| crystal | space group | system | method | remark | substitution energy [eV] |
|---|---|---|---|---|---|
| Ag5Pb2O6 | P-31m | Bi substituting for Ag (3-fold site), 1 in 10 | r2SCAN | - | -0.34 |
| Ti$_2$ZnN MAX phase | - | point defect Ta$_{Ti}$, 1 in 16 | HSE06 | doubtful: it includes the strain energy of another functional's geometry | 0.99 |
| Al3 Ni2 Pt1 | #123 | point defect Pb$_{Al}$ (14-fold site), 1 in 12 | OFR2 | doubtful: it includes the strain energy of another functional's geometry | 2.81 |
| Ga2 Se1 Te2 | #9 | point defect As$_{Se}$, 1 in 6 | PBEsol+D3 | doubtful: it includes the strain energy of another functional's geometry | 1.48 |